Calculated properties

Crystal	Space group	System	Method	Remark	Result
TaMoN	P4/nmm, tetragonal	Na at the Ta position (Na_Ta), 1 out of 8	PBEsol	-	density of states within about 0.4 eV of the Fermi level 0.336 states/eV per atom
beta-PtAl	-	-	sX-LDA	-	density of states within about 0.4 eV of the Fermi level 0.248 states/eV per atom
PdGa4Al	I4/mcm, tetragonal	neutral Ga on the Pd site (Ga_Pd), 24 atoms per supercell	HSE06	doubtful	density of states within about 0.4 eV of the Fermi level 0.245 states/eV per atom
Rh3Sn	Pm-3m, cubic	Zn at the Sn position (Zn_Sn), 25% Zn doping	rMS-RPBEl	-	density of states within about 0.4 eV of the Fermi level 1.048 states/eV per atom
Hf7TiC8	P4/mmm, tetragonal	neutral Hf vacancy defect (Vac_Hf) (site 4 of 4), 32 atoms per supercell	HSE06	-	density of states within about 0.4 eV of the Fermi level 0.175 states/eV per atom
YAg6Al4	P-6m2	Cd substituting for Ag (11-fold site), 1 in 18	r2SCAN	-	density of states within about 0.4 eV of the Fermi level 0.290 states/eV per atom
HfZrSe2Te2	P-3m1	neutral Zr vacancy, 48-atom cell	LDA	doubtful: the cell, or its vacuum, may be too small for this result	density of states within about 0.4 eV of the Fermi level 0.264 states/eV per atom
YNb2Al4	I4/mmm, tetragonal	neutral Nb on the Al site (Nb_Al), 28 atoms per supercell	r2SCAN	doubtful: the average over energy may be far from the value at the Fermi level itself, and can even change the other way	density of states within about 0.4 eV of the Fermi level 0.577 states/eV per atom
La3Ag5Zn6	C2/m, monoclinic	neutral Ag on the La site (Ag_La) (17-fold site), 28 atoms per supercell	rVV10	-	density of states within about 0.4 eV of the Fermi level 0.543 states/eV per atom
CaPtSb	Pnma, orthorhombic	-	HISS	-	density of states within about 0.4 eV of the Fermi level 0.318 states/eV per atom
ScZrN2	R-3m, rhombohedral	C at the N position (C_N), 1 out of 14	r²SCAN+D3(BJ)-ATM	-	density of states within about 0.4 eV of the Fermi level 0.216 states/eV per atom
Nb2WAlC2	P6_3mc, hexagonal	-	HSE12s	-	density of states within about 0.4 eV of the Fermi level 0.343 states/eV per atom
Au2SnBi	P-6m2	Si substituting for Bi, 1 in 8	BEEF-vdW	-	density of states within about 0.4 eV of the Fermi level 0.409 states/eV per atom
LaRuSn3	I4mm, tetragonal	-	HSEsol	-	density of states within about 0.4 eV of the Fermi level 0.322 states/eV per atom
Mg3NiPd2Ga3	P-62m, hexagonal	-	HSE06	doubtful	density of states within about 0.4 eV of the Fermi level 0.278 states/eV per atom
MgCuP	P63/mmc	In substituting for Mg, 1 in 24	HSE06	-	density of states within about 0.4 eV of the Fermi level 0.083 states/eV per atom
Pd4Au3In2	C2/m, monoclinic	neutral In vacancy defect (Vac_In), 36 atoms per supercell	HSE06	doubtful	density of states within about 0.4 eV of the Fermi level 0.301 states/eV per atom
Hf5MoSi4	P4/m	neutral Mo interstitial, 30-atom cell	MS1	-	density of states within about 0.4 eV of the Fermi level 0.448 states/eV per atom
AgCuIn4	Cccm, orthorhombic	Ni at the Cu position (Ni_Cu), 1 out of 6	PBEsol	doubtful	density of states within about 0.4 eV of the Fermi level 0.361 states/eV per atom
Ta5Ga3	I4/mcm, tetragonal	-	PBEsol	-	density of states within about 0.4 eV of the Fermi level 0.600 states/eV per atom
HfNbMnCo	F-43m	-	r2SCAN	-	density of states within about 0.4 eV of the Fermi level 0.521 states/eV per atom; spin polarisation near the Fermi level 49.04 %; largest spin moment on one atom 1.400 μB
Sc4Zn	I4/mmm, tetragonal	Li at the Zn position (Li_Zn), 1 out of 5	r2SCAN	-	density of states within about 0.4 eV of the Fermi level 1.394 states/eV per atom
Sr2MgAg4Ga3	P-4m2	neutral Mg-on-Ag antisite (site 1 of 3), 30-atom cell	optB88-vdW	-	density of states within about 0.4 eV of the Fermi level 0.513 states/eV per atom
FeCoSb4	P2/m	neutral Fe-on-Sb antisite (next to 2 Co and 1 Fe), 24-atom cell	PBEsol	-	density of states within about 0.4 eV of the Fermi level 0.650 states/eV per atom; spin polarisation near the Fermi level -7.32 %; net spin moment of the cell 5.385 μB; largest spin moment on one atom 2.851 μB